Calculated properties

amorphous InGaZnO_x (In/Ga/Zn molar ratio 2/1/1), O atom (bonded to 1 In, 2 Ga and 1 Zn at 1.87 to 2.32 Å), melt-quench model no. 7, without defects | r²SCAN with semicore states (remark: such values missed their lab check; a learned potential made the glass) | C_Q(¹⁷O) 2.98 MHz
hydroxyl-covered monoclinic HfO2(-111) with OH densities of 2.3 nm⁻² (terminal) and 2.3 nm⁻² (bridging), C atom (in C6H18N3Zr; bonded to 3 H and N; one of 6 alike) of reacted Zr(NMe2)4 (split into C6H18N3Zr (on Hf and O) and C2H7N (with H from the slab, with no bond to the surface)), adsorbate coverage of 0.76 per nm² | PBEsol ΔSCF on r²SCAN+rVV10 geometries (remark: its lab check passed, but had no case like this; other products may be lower) | C 1s binding energy (referenced to the vacuum level of the adsorbate-free surface, calibrated to one measured line) 290.69 eV
theta-Al2O3 (C2/m), F on O's site next to interstitial H, in its lowest form at each charge | DD-r²SCAN (remark: the pair may not be bound; not checked against measurements) | relaxation volume at charge +2, Fermi level at the top of the valence band 4.4 Å³ | relaxation volume (charge state +2, electron reservoir at the CBM) 18.9 Å³ | change in formation energy per unit tensile biaxial strain in the (001) plane for charge state +2 with the Fermi level at the valence band maximum -115 meV/% | dE_f/dε (uniaxial stress ∥ [100], tensile ε > 0, q = +2, EF = E_VBM) -27 meV/%
zincblende ZnO with 8.33% Sr cation substitution, fully relaxed, single Zn44Sr4O48 SQS | PBEsol (remark: the same calculation in HSE06 missed its lab check) | calculated energy gap (counting any defect levels) 0.84 eV
P42/nmc-phase HfO2 whose cation sites are 6.25% V and whose anion sites are 3.12% N, fully relaxed, single Hf30V2O62N2 SQS | r2SCAN (remark: the same calculation in r2SCAN+rVV10 missed its lab check; the tetragonal cell is distorted, and is tetragonal only on average; functionals disagree widely) | εr^S (static, mean) 46.8 | ε_min^S (static, smallest principal value) 20.0 | intermediate principal value of the clamped static dielectric tensor 56.1 | maximum principal value of the clamped static dielectric tensor (constant strain) 64.4
polar orthorhombic (Pca21) Hf0.5Zr0.5O2, polar-phase (001) in-plane lattice, ε∥ = +2%, this phase in its lowest-energy epitaxial orientation, single quasirandom Hf16Zr16O64 supercell | r²SCAN+rVV10 | average effective coordination number of Hf 6.7 | mean bond length around Hf 2.141 Å | average effective coordination number of Zr 6.6 | mean bond length around Zr 2.154 Å | average effective coordination number of O 3.4 | mean bond length around O 2.147 Å
beta-Si3N4 (P6_3/m, No. 176), silicon vacancy, net magnetization 1 μB (q = -1), 0 μB (q = -2) | HSE06 (remark: such values missed their lab check) | E(q = -1, Req of q = -2) − E(q = -1, Req of q = -1) 0.75 eV | electron–phonon coupling strength (Huang–Rhys factor) in charge state -1, from the geometry of charge state -2 12 | effective phonon energy at charge -1, -1/-2 configuration coordinate 54 meV | E(q = -2, Req of q = -1) − E(q = -2, Req of q = -2) 1.02 eV | electron–phonon coupling strength (Huang–Rhys factor) in charge state -2, from the geometry of charge state -1 16 | effective phonon energy at charge -2, -1/-2 configuration coordinate 55 meV
elementary step MoO2NCl* → MoO2N* + Cl* on β-Mo2N(001) (Mo/N termination) | r²SCAN+rVV10//rev-vdW-DF2 (remark: this method puts whole depositions too far uphill) | reaction energy at infinite separation of the adsorbed species -0.13 eV
clean monoclinic ZrO2(-111) surface, Al atom (in AlCl2; bonded to 2 Cl, and to 2 O of the surface) of reacted AlCl3 (split into AlCl2 (on O and Zr) and Cl (on Zr)), adsorbate coverage of 0.75 per nm² | HSE06 ΔSCF on r²SCAN+rVV10 geometries (remark: its lab check passed, but had no case like this; its calibration, in a metal, may not carry over; other products may be lower) | Al 2p3/2 binding energy (referenced to the vacuum level of the adsorbate-free surface, calibrated to one measured line) 79.42 eV
amorphous In-Ga-Zn oxide (In:Ga:Zn = 5:1:6), Zn atom (bonded to 4 O; 2.55 Å from the defect) at an O vacancy holding two H (charge +2; as one H on metal and a hydroxyl; the missing O was bonded to 2 In and 1 Ga; nearest metals Ga at 1.7 Å, In at 2.1 Å, Zn at 3.2 Å, In at 3.3 Å and Zn at 3.4 Å) | LAK on r²SCAN geometries (remark: such values missed their lab check; a learned potential made the glass) | ⁶⁷Zn quadrupole coupling constant (C_Q) 12.1 MHz
a 5-atom Cu cluster on Si(111), with one H on each top Si atom, lowest form found, unreacted with the surface | PBEsol (remark: the same calculation in r2SCAN+rVV10 missed its lab check; an atom lies within the surface; includes the cost of raising sunken adatoms to the surface; a larger cell may hold a lower, longer shape; rests on an intact structure that is metastable against reacting with the surface) | per-atom dissociation energy of the supported cluster into isolated adatoms 0.14 eV | dissociation energy for loss of one atom as an isolated adatom 0.24 eV
w-Al0.75Sc0.25N:Lu with Lu at 2.08% of cation sites, fully relaxed, single Al35Sc12LuN48 SQS | r2SCAN | ε11^S (static, ⊥ c) 9.18 | ε33^S (static) 12.12
three-step RuH2(PF3)4/SiH4/H2 thermal ALD process for RuSi on Ru/Si-terminated RuSi(110) (CsCl structure), doses: 10 Pa for 2 s then 100 Pa for 10 s then 100 Pa for 10 s, with 5 s purges | a mean-field microkinetic model on optB88-vdW//rev-vdW-DF2 (worse than guessing on published processes) (remark: this model missed its lab check; growth from the precursor alone may be false; unlimited, CVD-like growth from an endless supply of gas, off the film's composition, with solid SiP favoured) | net number of Ru atoms deposited per unit area per cycle at 200 °C 1.4 atoms/nm² | net number of Si atoms deposited per unit area per cycle at 200 °C 2.2 atoms/nm²
am-InGaZnO4, O atom (of those within 4 Å) whose 1s level changes most at an O vacancy holding one H (charge +1) | r2SCAN (remark: such values missed their lab check; a learned potential made the glass; some sites aren't minima in HSE06; some sites include a lasting rearrangement of the glass) | mean absolute nuclear quadrupole coupling constant C_Q of oxygen-17 across 48 sites 3.58 MHz | smallest absolute ¹⁷O quadrupole coupling constant C_Q among 48 sites 1.07 MHz | largest absolute ¹⁷O NQCC (C_Q) of 48 oxygen sites 6.89 MHz | ¹⁷O NQCC (C_Q) magnitude scatter (1σ, N = 48 sites) 1.52 MHz | mean abs(C_Q) of ¹⁷O bonded to 1 Ga and 2 Zn (3 sites) 4.24 MHz | mean abs(C_Q) of ¹⁷O bonded to 2 In and 1 Ga (3 sites) 5.53 MHz
[SnCl3(OH)3]²⁻(aq) + Cl⁻(aq) + H⁺(aq) ⇌ [SnCl4(OH)2]²⁻(aq) + H2O | PBE0-D3(BJ)/SMD//B3LYP-D4 with 12 explicit outer waters (remark: not checked against measurements, and ωB97M-V/SMD's mean absolute error on binding constants is 1.8 log units) | decimal logarithm of the equilibrium constant K at 25 °C 0.5
the Al-terminated θ-CuAl2(110) / 8.2 O atoms per nm² / Al2-terminated θ-CuAl2(110) junction, listed from the bottom up, close-packed rows parallel | PBEsol (remark: the same calculation in r2SCAN missed its lab check; an idealized interface; the parted faces rebuild) | work of separation W_sep at the weakest plane 1.98 J/m²